First-principles data

Task: estimate the r²SCAN+rVV10 result for a C atom (bonded to H, C and N, and to Si of the surface) of intact adsorbed pyridine on clean (001) face of TiSi2 in the C54 structure (adsorbed at an areal density of 0.64/nm²) (remark: the thin slab distorts; the surface is metastable, as it has a lower form).
Answer: bond length C-H 1.10 Å, bond length C-C 1.49 Å, bond length C-N 1.49 Å, bond length C-Si (to the surface) 1.97 Å and height above the adsorbate-free surface's top heavy atom 1.8 Å

Q: What does r²SCAN+rVV10 give for a C atom (bonded to 3 H and C; one of 2 alike) of intact adsorbed tricarbonyl(2,3-dimethylbutadiene)ruthenium on bare TiN(100) (coverage 0.86 per nm²)?
A: The bond length C-H is 1.09 Å, the bond length C-C is 1.50 Å and the height above the adsorbate-free surface's top heavy atom is 4.0 Å.

Q: What does r²SCAN+rVV10 give for a C atom (bonded to 3 H and C; one of 4 alike) of intact adsorbed SiH3(NiPr2) on a-Al2O3 with F coverage of 7.2 nm⁻² (adsorbed at an areal density of 0.90/nm²) (remark: one small patch, and a learned potential made the glass; the surface is metastable, as it has a lower form; a bond of the surface opens)?
A: The bond length C-H is 1.09 Å, the bond length C-C is 1.53 Å and the height above the adsorbate-free surface's top heavy atom is 1.3 Å.

Task: estimate the r²SCAN+rVV10 result for a C atom (bonded to H and 2 O, and to Mo of the surface) of intact adsorbed HCOOH on bare Mo(110) (coverage 0.89 per nm²).
Answer: bond length C-H 1.09 Å, shortest bond length C-O 1.41 Å, longest bond length C-O 1.46 Å, bond length C-Mo (to the surface) 2.20 Å and height above the adsorbate-free surface's top heavy atom 1.9 Å

Task: estimate the r²SCAN+rVV10 result for a C atom (bonded to 3 H and Ga; one of 2 alike) of intact adsorbed GaMe3 on clean AlN(10-10) surface (adsorbed at an areal density of 1.08/nm²) (remark: partly dissociated, with a bond stretched by over 18%; at best metastable, as a reacted form is lower).
Answer: bond length C-H 1.09 Å, bond length C-Ga 1.96 Å and height above the adsorbate-free surface's top heavy atom 2.8 Å

Q: What does r²SCAN+rVV10 give for a C atom (bonded to 3 H and C) of intact adsorbed EtOH on monoclinic HfO2(-111) hydroxylated to 2.3 bridged and 2.3 terminal OH groups/nm² (adsorbed at an areal density of 0.76/nm²)?
A: The bond length C-H is 1.09 Å, the bond length C-C is 1.51 Å and the height above the adsorbate-free surface's top heavy atom is 2.7 Å.

Task: estimate the r²SCAN+rVV10 result for a C atom (in C2H4O; bonded to 3 H and C) of reacted MeCHO (turned into C3H7O (with CH3 from the slab, on Si)) on SiO2(101) (α-cristobalite, OSiMe3: 2.4 nm⁻², OH: 2.4 nm⁻²) (adsorbed at an areal density of 0.61/nm²) (remark: one of several forms of this termination; other products may be lower).
Answer: bond length C-H 1.09 Å, bond length C-C 1.52 Å and height above the adsorbate-free surface's top heavy atom 0.8 Å

Task: estimate the r²SCAN+rVV10 result for a C atom (bonded to H and 2 C, and to Ta of the surface; C-C 1.49 Å, C-surface Ta 2.32 Å) of intact adsorbed pyridine on structurally distorted (100)-oriented cubic TaN with a bare surface (adsorbed at an areal density of 0.65/nm²) (remark: the thin slab distorts; the surface is metastable, as it has a lower form).
Answer: bond length C-H 1.09 Å and height above the adsorbate-free surface's top heavy atom 1.6 Å